First-principles data

When BaLa2ZnS5 (I4/mcm) is calculated with r2SCAN+rVV10, the heat of formation is -2.2 eV atom⁻¹.